DFT results

## InCu2Ca (Pmma, orthorhombic), neutral In vacancy, 32-atom cell, from the pure elements
r2SCAN results
ΔEf: 1.59 eV

## ordered Mg0.25Zn0.75WO4 (P2, monoclinic), neutral O vacancy (site 1 of 8), 24-atom cell, from the pure elements
PBEsol results
ΔEf: 6.02 eV

## Ni4RhNb (F-43m, cubic), neutral antisite Rh on the Nb sublattice, 24-atom cell, from the pure elements
MS2 results
remark: doubtful: it includes the strain energy of another functional's geometry
ΔEf: 1.76 eV

## Al3Cu2Ir (P4/mmm, tetragonal), neutral antisite Ir on the Cu sublattice, 24-atom cell, from the pure elements
PBEsol results
ΔEf: -1.73 eV

## ordered Hg0.2Zn0.8S0.6Te0.4 (Cm, monoclinic), neutral Zn vacancy (next to 4 S), 30-atom cell, from the pure elements
PBEsol results
ΔEf: 2.92 eV

## AlGaInSb3 (Pm, monoclinic), neutral In vacancy (site 1 of 2), 48-atom cell, from the pure elements
SevenNet-l3i5+D3(BJ) (machine-learned potential) results
ΔEf: 0.60 eV

## CrPSe4 (P-1), neutral Se vacancy (site 2 of 4), 36-atom cell, from the pure elements
r2SCAN+rVV10 results
ΔEf: 1.04 eV

## Cr5V3 (P4/mmm, tetragonal), neutral Cr vacancy (next to 8 V), 32-atom cell, Cr-rich
r2SCAN+rVV10 results
ΔEf: 2.81 eV

## Co8NbTa2Ti (Pmm2, orthorhombic), neutral antisite Co on the Ta sublattice (next to 12 Co, 2 Nb and 2 Ta), 24-atom cell, from the pure elements
r2SCAN results
ΔEf: 0.43 eV

## dimagnesium silicide (Mg2Si) (P4/nmm, tetragonal), neutral O interstitial, 24-atom cell, Mg-rich
mBEEF results
remark: doubtful: it includes the strain energy of another functional's geometry
ΔEf: -4.00 eV

## RhMoZrHf (F-43m, cubic), neutral Zr vacancy, 32-atom cell, from the pure elements
SCAN+rVV10 results
remark: doubtful: it includes the strain energy of another functional's geometry
ΔEf: 5.37 eV

## Sn5InAu3Ni3 (P3m1, trigonal), neutral Au vacancy (site 1 of 3), 36-atom cell, from the pure elements
r2SCAN results
ΔEf: 1.22 eV

## InGa3Al2P6 (C222), neutral Ga-on-Al antisite, 24-atom cell, from the pure elements
SevenNet-0 (machine-learned potential) results
ΔEf: 0.47 eV

## Cu4Ni (I4/mmm, tetragonal), neutral Ni vacancy, 25-atom cell, Ni-rich
r2SCAN results
remark: doubtful: the cells may be in different spin or electronic states, so their differences needn't come from the stated change
ΔEf: 1.11 eV

## Ru2BaGe2 (Fddd, orthorhombic), neutral antisite Ru on the Ge sublattice, 30-atom cell, from the pure elements
PBEsol results
ΔEf: 3.52 eV

## In2Al4As3Sb3 (P3m1), neutral In vacancy (next to 4 As), 48-atom cell, from the pure elements
r2SCAN results
remark: doubtful: it includes the strain energy of another functional's geometry
ΔEf: 3.40 eV